interstitial-type O defect near the interface of an orthorhombic Hf0.5Zr0.5O2(100) layer on non-crystalline SiO2 (site in a-SiO2 at 4.8 Å from interface no. 1, coordinated by 2 Si in the 0 state and by 2 Si in the -2 state) was studied in DFT-r2SCAN (remark: one site in one model; a metastable level in HSE06; the defect moves or rebonds away from this site; its depth differs with its charge; the same calculation in HSE06 missed its lab check), where its transition level above valence band of orthorhombic Hf0.5Zr0.5O2 (0/-1) equals 2.30 eV and its transition level above valence band of orthorhombic Hf0.5Zr0.5O2 (-1/-2) equals 2.36 eV.